DFT results

Crystal; Symmetry; System; measured; Functional; Remark; CBM effective mass [m0]
TiRuAl2; F-43m; +0.75% biaxial strain in the (111) plane; -; vdW-DF-C09; -; 0.42
Rb2GeBr2I2; I4/mmm, no. 139; (001) in-plane biaxial strain of +2%, no out-of-plane cell relaxation; -; DFT-PBEsol; -; 0.19
NaCuBrI; P3m1; -; -; DFT-HSE06; -; 0.26
K2PdH6; Fm-3m, no. 225; -; -; DFT-PBEsol; -; 0.58
PbH3BrClF; Pnma, no. 62; -; -; r²SCAN+D3(BJ); -; 1.69
β-tin(II) sulfide; Cmcm, no. 63; -; SnS (orthorhombic, Pnma): electron mass = 0.45 m_e (density-of-states); DFT-HSE06; -; 0.23
chrysene (C18H12); -; -; -; DFT (LDA); -; 1.33
C7H10NO5P; P-1, no. 2; -; -; r²SCAN+D3(BJ); -; 2.79
CaHOBr; P63mc; -; -; DFT-PBEsol; -; 0.34
K4Au2PBi; Amm2; +2% uniaxial strain along [100]; -; DFT-PBEsol; -; 0.36
K3TeO3F3; R3, no. 146; -1.5% isotropic strain within the (0001) plane; -; DFT-PBEsol; -; 0.77
Ac2HfN2O2; I4/mmm, no. 139; -; -; revTPSS; -; 0.46
C7H5Br2NO2; P-1; -3% uniaxial strain along [001], other dimensions held; -; optB88-vdW; doubtful; 5.55
Ga2Si2O7; C2/m; -1.2% uniaxial strain along [001]; -; DFT (LDA); -; 0.39
Pb3CdSeTe3; Cm, no. 8; +2% isotropic strain within the (001) plane; -; GLLB-SC; -; 0.22
C12H6N2O2S; P21/c; -; -; DFT (LDA); -; 5.60
Co2BiAsS2; P21; on the lattice of Ir2BiAsS2; -; mBJ; -; 2.12
ordered Rb0.5Li1.5S; C2/m, no. 12; -; -; AM05; -; 0.34
bismuth sodium titanate (NaBiTi2O6); P4mm, no. 99; -; -; BLYP; doubtful; 0.88
C14H18Br2At2N2; P-1, no. 2; -; -; v2-sregTM; doubtful; 3.75
MgHg2Zn2S5; C222_1, no. 20; -; -; DFT (LDA); -; 0.12
C6H6S6; P21/c; -; -; HSE06+D3; -; 1.53
Mg2BeCd3Te6; P3m1, no. 156; -0.5% isotropic strain within the (0001) plane; -; DFT-r2SCAN; -; 0.15
scheelite SrWO4; I41/a; -; -; rMGGAC; -; 3.32
BaAg2HfSe4; I222, no. 23; -; -; DFT (LDA); doubtful; 0.50
fluorine (F); Fmmm, no. 69; at 6 GPa; -; HSE06+D3; -; 1.13
HfVO4; C2/m, no. 12; +0.8% isotropic strain within the (001) plane; -; DFT-PBEsol; doubtful: the gap is so narrow that the bands may be inverted; 2.46
YAgSSe; P2_1, no. 4; at 4 GPa; -; DFT-r2SCAN; -; 0.51
NaHSe; C2/m; -; -; HSE06+D3(BJ); -; 0.35
LiLa2FeO6; R-3; -1% biaxial strain in the (11-20) plane; -; DFT-PBEsol; "not the ground state; doubtful"; 1.11
TlZnI3; C2/m, no. 12; -; -; DFT (LDA); -; 0.49
SrPtH4; Immm, no. 71; under +1.12% shear between [001] and [100]; -; revTPSS; -; 0.28